[HSE06] HfTa₂Nb₃C₆ in P3m1, Ge_C defect (site 5 of 6), substitution level 1/24: density of states within about 0.4 eV of the Fermi level = 0.256 states/eV per atom
[PBEsol] VRu₄Si₃ in P4/mmm: density of states within about 0.4 eV of the Fermi level = 0.536 states/eV per atom, spin polarisation near the Fermi level = 51.56 %, largest spin moment on one atom = 0.890 μB
[LDA] Ag₉Ga₂Sn₁₆ in Cm, pair in the far arrangement: density of states within about 0.4 eV of the Fermi level = 0.400 states/eV per atom
[PBEsol] Ba3NbTi2O9 in P-3m1, neutral Nb-on-Ti antisite, 30-atom cell: density of states within about 0.4 eV of the Fermi level = 0.212 states/eV per atom
[HSE06] InGa₃N₂As₂ in Cmm2, Si_In defect, substitution level 1/4: density of states within about 0.4 eV of the Fermi level = 0.069 states/eV per atom
[PBEsol] MgAl₁₁N₈As₄ in P3m1, pair in the far arrangement: density of states within about 0.4 eV of the Fermi level = 0.096 states/eV per atom, interaction energy of the pair (negative for attraction) = -0.224 eV
[PBEsol] Ni₂Zn₃Sn₂ in P6₃/mmc, V_Ni⁰ defect (8-fold site), 42-site supercell: density of states within about 0.4 eV of the Fermi level = 0.308 states/eV per atom
[r²SCAN+rVV10] TiCo₂Al₅ in I4/mmm: density of states within about 0.4 eV of the Fermi level = 0.427 states/eV per atom
[HSE06] Hf₂Zn₃Al₃ in Pmmm, Ga_Zn defect (next to 4 Al, 4 Hf and 4 Zn), substitution level 1/12: density of states within about 0.4 eV of the Fermi level = 0.236 states/eV per atom
[PBEsol] CoAuIn₃ in P3m1, V_Co⁰ defect, 30-site supercell (remark: doubtful: the average over energy may be far from the value at the Fermi level itself, and can even change the other way): density of states within about 0.4 eV of the Fermi level = 0.401 states/eV per atom
[PBEsol] dinickel boride (Ni₂B) in I4/mcm, Al_B defect, 6.25% Al substitution: density of states within about 0.4 eV of the Fermi level = 0.663 states/eV per atom
[r²SCAN+SOC] La₂Rh₃GaSi₄ in P4̄m2, V_Si⁰ defect (site 3 of 3), 30-site supercell: density of states within about 0.4 eV of the Fermi level = 0.549 states/eV per atom
[HSE06] Ta5Mo4 in P-3m1, Hf substituting for Ta (site 3 of 3), 1 in 20: density of states within about 0.4 eV of the Fermi level = 0.700 states/eV per atom
[WC] CuAl₄ in I4/mmm, Hᵢ⁰ defect, 25-site supercell (remark: doubtful: the k-mesh, or the interpolation on it, may be too coarse): density of states within about 0.4 eV of the Fermi level = 0.312 states/eV per atom
[HSE06] HfNb2TiO8 in Pm, Se substituting for O (site 1 of 8), 1 in 16: density of states within about 0.4 eV of the Fermi level = 0.045 states/eV per atom
[PBEsol] In₃PSb₂ in P3̄m1, Si_P defect, substitution level 1/4: density of states within about 0.4 eV of the Fermi level = 0.501 states/eV per atom